An O atom (neighbours In at 2.04 Å (which has 5 O), In at 2.04 Å (5 O), In at 2.13 Å (6 O); 2.35 Å from the defect) at an O vacancy (charge +2; the missing O was bonded to 3 In and 1 Zn; nearest metals In at 2.3 Å, In at 2.7 Å, Zn at 2.7 Å, In at 2.8 Å and In at 3.4 Å) in amorphous InGaZnO_x (In/Ga/Zn molar ratio 5/1/3) (1 eV broadening, energy scale calibrated to ZnO's measured peak) was studied in LAK with a full core hole on r2SCAN geometries (remark: such values missed their lab check; a learned potential made the glass; includes a lasting rearrangement of the glass), where its O K-edge absorption onset at a cross section of 0.25 Mb equals 531.06 eV, its center of mass of the O K-edge XAS spectrum between 528 and 548 eV equals 538.53 eV, its X-ray absorption peak energy Ep (O K edge, 1st of 3 peaks) equals 533.4 eV, its O K-edge XAS peak position (peak 2 of 3) equals 538.9 eV and its O K-edge XAS peak energy E_peak (3rd of 3) equals 545.4 eV.

A vanadium atom occupying a Si lattice site in α-quartz O2Si (charge -1, spin 1, about C2 symmetry, nucleus: O with 2 Si at 1.61 to 1.63 Å, 4.04 Å from the atom with the most spin, mean of 2 alike) was studied in r2SCAN on HSE06 geometries, where its oxygen-17 quadrupole coupling constant (QCC) equals -4.94 MHz and its site spin magnetisation (Voronoi-cell integration) equals 0.001 electrons.

Within HSE06, C substituting for O in a stack of amorphous SiO2 sandwiched between Mo(110) electrodes, with 1.8 nm⁻² of excess O (1.4 Å from the electrode's outer plane at interface 1, at a site bonded to 2 Mo + 1 Si, 8.9×10¹³ per cm²) (remark: one site in one model; includes a wider rearrangement of the stack; not checked against measurements) is found to have a defect formation energy at the Fermi energy of the electrode relative to graphite and O2 molecules of 3.43 eV.

atomic Rh adsorbed on Rh(211) was studied in RPBE//rev-vdW-DF2 (remark: the same calculation in rev-vdW-DF2 missed its lab check), where its formation energy referenced to solid Rh equals 0.34 eV.